Formula & Symmetry & Case & Theory & Remark & Result \\
\hline
Al$_2$As$_3$Ga(100) surface & I$\bar{4}$m2 & 4.0 Å film & HSE06@PBE & - & E$_{vac}$ − E$_{VBM}$ 5.9 eV \\
HfO$_2$(100) surface & P4$_2$/nmc & 7.0 Å film & DFT-PBE & doubtful: it includes the strain energy of another functional's geometry & surface energy γ 1.0 J/m^2 \\
ordered In₀.₅Al₀.₅Bi(11-20) slab & R-3m, rhombohedral & 4.3 Å film & DFT-PBE & - & E$_{vac}$ − E$_{VBM}$ 4.3 eV \\
ScInN2 & R-3m & - & DFT-PBE & doubtful: it includes the strain energy of another functional's geometry & formation energy from the elements -1.0 eV per atom \\
Al$_2$AsInSb$_2$ & P3m1 & S$_\text{Sb}$ defect (next to 4 Al), 1 in 8 & DFT-PBEsol & - & unit-cell parameter a 4.332 Å; lattice constant c 10.44 Å; mean distance between the dopant and its 4 nearest neighbours 2.502 Å; per-atom volume change ΔV/V$_0$ -2.057 % \\
η-AuSn$_4$(001) surface & Ccce & 13.0 Å film & DFT (r2SCAN) & - & mean nearest-neighbour distance 2.785 Å; distance between the top and bottom atomic planes of the slab 11.63 Å; min. internuclear distance 2.714 Å \\
In$_2$SSe & R3m & 2D slab, 3 layers & r2SCAN+D3(BJ) & - & theoretical smallest direct gap 1.321 eV \\
L10 CoNi & P4/mmm & (110) surface, 8.6 Å film & DFT (LDA) & - & density of electronic states g(E) within roughly 0.2 eV on either side of the Fermi level 1.395 states/eV per atom; DOS spin polarization near E$_F$ -74.71 %; largest on-site spin moment 1.831 Bohr magnetons \\